[PBE] Zr₂As₃PS₁₂ [#6]: calculated band gap = 0.94 eV
[PBEsol] Pb2HfTiO6 [R3m]: hole mass (harmonic mean over directions) = 0.612 m_e, energy relative to the P4/mmm structure = -30.34 meV/atom
[HSEsol] ZrGe3O8 [C222], on the lattice of ZrTi3O8: calculated band gap = 3.49 eV
[rev-vdW-DF2] MoTeO₆ [#31], (010) plane strained biaxially by +1%: lattice constant a = 3.818 Å, lattice constant b = 13.39 Å, lattice constant c = 3.847 Å, density = 5.394 g/cm³, mean distance to the nearest neighbour = 1.847 Å, shortest distance from Te to its first shell of neighbours = 1.829 Å
[SevenNet-0 (machine-learned potential)] trigonal LiNbO₃, +2.4% strain applied along the [11-20] axis: energy relative to the unstrained cell = 2.325 meV/atom, uniaxial stress, positive in tension = 2.782 GPa
[rigid-ion Morse (force field)] Sc₂GeSiO₇ [#8]: volume = 12.1 Å³ per atom
[PBEsol] SrPbZrRuO₆ [#47], in the BaSrZrRuO₆ lattice: mean distance to the nearest neighbour = 2.164 Å, mean distance from the Pb site to its 12 nearest neighbours = 2.872 Å
[PET-OMat-S (machine-learned potential)] ThC₁₂ [#225] (remark: without LO-TO splitting): highest zone-center phonon frequency = 977 cm⁻¹
[LDA] Cr₂AlBi [#4], (001) plane strained biaxially by +2%: longest distance from Bi to its first shell of neighbours = 3.260 Å, strain normal to the (001) plane = -2.134 %
[PBE] Zr₃HfO₈ [#38] (remark: doubtful: it includes the strain energy of another functional's geometry): formation energy = -3.36 eV per atom
[LAK] TaRuSi [#46]: calculated band gap = 0.00 eV [experiment: band gap = 0 eV (oI36, a metal, no gap)]
[MACE-MPA-0 (machine-learned potential)] Pb2FeNbO6 [P4/mmm], +1.6% biaxial strain in the (001) plane: volume = 13.6 Å³ per atom
[HSE06+D3(BJ)] Mg4SnGeSi2N8 [P1], -1% uniaxial strain along [001]: calculated smallest direct gap = 4.245 eV
[GFN1-xTB (tight binding)] MoSSe [#164], (0001) plane strained biaxially by -3% (remark: doubtful: it relaxed to a cell whose proportions differ from the given one's by over 8%): energy relative to the unstrained cell = 19.06 meV/atom, mean in-plane stress, positive in tension = -5.589 GPa
[PBE+D3(BJ)] InGaSe₂ [#160], (0001) plane strained biaxially by +1%: lowest optical phonon at the zone centre (negative if imaginary) = 46.16 cm⁻¹
[LDA] Ti₂SSe₃, 2D sheet, uniaxially strained in-plane by +1.5%, normal to a shortest lattice vector: energy relative to the unstrained cell = 1.160 meV/atom, uniaxial stress, positive in tension = 1.016 N/m
[PBE+D3(BJ)] cotunnite-type CaH2 [Pnma], -0.8% biaxial strain in the (010) plane (remark: doubtful: the result may have an error that comes from the set-up or the analysis): mean electron effective mass = 0.76 electron masses
[optB88-vdW] AlCu [#166]: density of states within about 0.2 eV of the Fermi level = 0.333 states/eV per atom, mean Fermi velocity = 9.704 10⁵ m/s
[r2SCAN] NaCuH2S2 [C2]: mean electron effective mass = 0.63 electron masses
[r2SCAN] MgLaYO₄ [#107]: formation energy = -3.48 eV per atom
[SCAN] ZrTiN₂ [#187], (0001) plane strained biaxially by -1.5%: density of states within about 0.2 eV of the Fermi level = 0.294 states/eV per atom, energy relative to the unstrained cell = 8.148 meV/atom, mean in-plane stress, positive in tension = -9.555 GPa
[rSCAN] Ni₃Ag₃Sn₂ [#25] (remark: doubtful: it includes the strain energy of another functional's geometry): formation energy = 0.12 eV per atom
[PBE+D3] InAlO₃ [#161], (11-20) plane strained biaxially by +3%: energy relative to the unstrained cell = 16.66 meV/atom, mean in-plane stress, positive in tension = 8.406 GPa
[PET-OMAD-S+D3(BJ) (machine-learned potential)] YGaN2 [R-3m]: volume = 11.5 Å³ per atom
[PET-MAD-S 1.6 (machine-learned potential)] AgCu4As3S4 [Pm], +0.75% biaxial strain in the (001) plane: volume = 19.6 Å³ per atom
[PBE] cubic perovskite KMgF3 [Pm-3m], +1% biaxial strain in the (110) plane, other dimensions held: calculated smallest direct gap = 7.134 eV
[PBEsol] Pb₂ZrNbO₆ [#123], (001) plane strained biaxially by -1%: density of states within about 0.2 eV of the Fermi level = 0.426 states/eV per atom, energy relative to the unstrained cell = 3.292 meV/atom, mean in-plane stress, positive in tension = -3.893 GPa
[r2SCAN] In6N5P [P3m1]: volume = 17.1 Å³ per atom
[PBE] rock-salt NaF [Fm-3m], -2% biaxial strain in the (111) plane: lowest optical phonon at the zone centre (negative if imaginary) = 242.2 cm⁻¹, mean electronic relative permittivity = 1.858, long-wavelength refractive index (mean over directions) = 1.363, birefringence (extraordinary less ordinary index) = 0.000 [experiment: unstrained NaF (Fm-3m): electronic permittivity = 1.75 (low temperature), refractive index = 1.34]
[MACE-MPA-0 (machine-learned potential)] AgMgHBr₂ [#10]: volume = 22.1 Å³ per atom
[PBEsol] Ni₂Al [#164], +1.5% strain applied along the [11-20] axis: density of states within about 0.2 eV of the Fermi level = 0.555 states/eV per atom, energy relative to the unstrained cell = 0.277 meV/atom, uniaxial stress, positive in tension = 0.452 GPa
[PBEsol] Fe3NiB4 [Imm2], +2.4% biaxial strain in the (010) plane: density of states within about 0.2 eV of the Fermi level = 0.553 states/eV per atom, spin polarisation near the Fermi level = -53.79 %, largest spin moment on one atom = 1.449 μB, energy relative to the unstrained cell = 12.64 meV/atom, mean in-plane stress, positive in tension = 10.54 GPa